Formula; Space group; System; Theory; Remark; Result
Nb₂Ru₃In(110) surface; P4/mmm; 9.0 Å slab; HSE; -; N(E) within ~0.2 eV of E_F 0.374 states/eV per atom
W₅Ir₄Ni; P4/mmm; -; GGA-PBEsol; -; "N(E) within ~0.2 eV of E_F 0.556 states/eV per atom; arithmetic mean of the Voigt and Reuss shear moduli 186.2 GPa; VRH-averaged elastic modulus E 473.6 GPa; elastic modulus C11 697.1 GPa; elastic modulus C12 105.8 GPa; elastic modulus C13 240.2 GPa"
Hf₃CSb(100) surface; Cmcm; 5.2 Å slab; MS0; -; N(E) within ~0.2 eV of E_F 0.849 states/eV per atom
TiNbSi(10-10) surface; P-62m; 17.6 Å slab; mBEEF; -; N(E) within ~0.2 eV of E_F 0.614 states/eV per atom
Pt₅Sn(100) surface; C2/m; 16.7 Å slab; r²SCAN+SOC; -; N(E) within ~0.2 eV of E_F 0.842 states/eV per atom
BaPdAg₂Ga₄(10-10) surface; R-3m; 3.8 Å slab; LDA; doubtful; N(E) within ~0.2 eV of E_F 0.494 states/eV per atom
Ti6MoCo5; Cmmm; (010) surface, 18.8 Å film; r²SCAN+rVV10; -; N(E) within ~0.2 eV of E_F 0.779 states/eV per atom
Sc2NO; C2/c; (001) surface, 11.1 Å film; HSE; -; N(E) within ~0.2 eV of E_F 0.271 states/eV per atom
MoRh₂(001) surface; Pnma; 12.3 Å slab; BEEF-vdW; -; N(E) within ~0.2 eV of E_F 0.785 states/eV per atom
Hf₄MoPd₃; P4/mmm; -; GGA-PBEsol; -; "N(E) within ~0.2 eV of E_F 0.837 states/eV per atom; arithmetic mean of the Voigt and Reuss shear moduli 43.83 GPa; VRH-averaged elastic modulus E 120.8 GPa; elastic modulus C11 210.7 GPa; elastic modulus C12 147.1 GPa; elastic modulus C13 140.3 GPa"
Hf₂GaN(11-20) surface; R3m; 9.5 Å slab; GGA-PBEsol; -; N(E) within ~0.2 eV of E_F 0.537 states/eV per atom
YIrSn(001) surface; Pnma; 15.9 Å slab; LDA; -; N(E) within ~0.2 eV of E_F 0.609 states/eV per atom
Ir₃Sn₄; -; (10-11) film, around 7 Å in thickness; r²SCAN; doubtful; N(E) within ~0.2 eV of E_F 0.433 states/eV per atom
VMo4; R-3m; -; r²SCAN+SOC; -; N(E) within ~0.2 eV of E_F 0.501 states/eV per atom
La₃Ga₃Ge(010) surface; Imm2; 8.8 Å slab; HSE; -; N(E) within ~0.2 eV of E_F 0.608 states/eV per atom
WCu₄Al₃(110) surface; P4/mmm; 9.7 Å slab; GGA-PBEsol; doubtful; N(E) within ~0.2 eV of E_F 0.361 states/eV per atom
Sn₄Bi₂P(10-11) surface; R-3m; 3.7 Å slab; GGA-PBEsol; -; N(E) within ~0.2 eV of E_F 0.472 states/eV per atom
NbIr₃(311) surface; Pm-3m; 3.5 Å slab; GGA-PBEsol; -; N(E) within ~0.2 eV of E_F 1.431 states/eV per atom
Cr₂Pd₆Ni(001) surface; Fmmm; 11.6 Å slab; GGA-PBEsol; not the ground state; "N(E) within ~0.2 eV of E_F 1.346 states/eV per atom; spin polarization near the Fermi level 68.90 %; highest spin magnetic moment among all atomic sites 2.932 μ_B"
Sc5PdNi4; P4/mmm; (110) surface, 6.7 Å film; GGA-PBEsol; doubtful; N(E) within ~0.2 eV of E_F 0.727 states/eV per atom
Y₂PdGa; Fm-3m; -; r²SCAN+D3(BJ)-ATM; -; "N(E) within ~0.2 eV of E_F 0.608 states/eV per atom; average Fermi velocity 4.882 10⁵ m/s"
NaFeP(101) surface; P4/nmm; 16.4 Å slab; GGA-PBEsol; -; "N(E) within ~0.2 eV of E_F 0.530 states/eV per atom; spin polarization near the Fermi level -14.63 %; highest spin magnetic moment among all atomic sites 1.501 μ_B"
LaPd6Te2; I4mm; (100) surface, 8.2 Å film; BEEF-vdW; -; N(E) within ~0.2 eV of E_F 0.573 states/eV per atom
TiAl₅(100) surface; C2/m; 11.7 Å slab; v2-sregTM; -; N(E) within ~0.2 eV of E_F 0.705 states/eV per atom